Calculated properties

crystal  symmetry  functional  volume [Å³ per atom]
CaPt5As  R-3, rhombohedral  DFT (r2SCAN)  17.4
NaCeBr4  C2/m  r²SCAN+rVV10  33.6
BaPdAl4  Pmma, orthorhombic  DFT (r2SCAN)  22.0
Zr2TiNb  P4/mmm  DFT (r2SCAN)  20.9
SrCa2LaPd  P4/mmm  DFT (r2SCAN)  38.8
Cs6BrCl5  C2/m, monoclinic  r²SCAN+rVV10  42.4
TiPd2  Immm  DFT (r2SCAN)  15.2
BaCa2Zn3  P4/mmm  DFT (r2SCAN)  27.1